Calculated properties

Task: estimate the r²SCAN result for a (11-20) film of GeLaRh (about 8 Å thick (on the ordered crystal's own axes)).
Answer: density of states within about 0.2 eV of the Fermi level 0.683 states/eV per atom

Task: estimate the MGGAC result for a (010) film of Al2GaHf3NiPd2 (about 12 Å thick ({10-10} on the underlying hexagonal axes), with Au for the outermost Pd).
Answer: density of states within about 0.2 eV of the Fermi level 0.502 states/eV per atom

Q: What does r²SCAN give for O32Pb2Ta15 in R-3?
A: The density is 9.674 g/cm³, the mean distance to the nearest neighbour is 1.987 Å, the lattice constant a is 7.802 Å and the mean distance from Pb to its 12 nearest neighbours is 3.067 Å.

Task: estimate the r²SCAN result for neutral H at an interstitial site in AuZn in P213 (32-atom cell, Zn-rich).
Answer: formation energy 0.98 eV

Task: estimate the r²SCAN-L result for Au substituting for Ni in Heusler LiNi2Ge in Fm-3m (1 in 16).
Answer: density of states within about 0.4 eV of the Fermi level 0.590 states/eV per atom

Q: What does r²SCAN give for Fe2Si2U(100) in I4/mmm (3.9 Å film) (remark: doubtful)?
A: The density of states within about 0.2 eV of the Fermi level is 0.545 states/eV per atom, the spin polarisation near the Fermi level is -39.92 % and the largest spin moment on one atom is 2.158 μB.

Task: estimate the r²SCAN+SOC result for Lu incorporated on the Sc sublattice in rock-salt scandium monoselenide in Fm-3m (1 in 16) (remark: doubtful: it includes the strain energy of another functional's geometry).
Answer: substitution energy 0.09 eV

Task: estimate the HSE06 result for tantalum(II) oxide(110) in Pm-3m (15.8 Å film).
Answer: density of states within about 0.2 eV of the Fermi level 0.284 states/eV per atom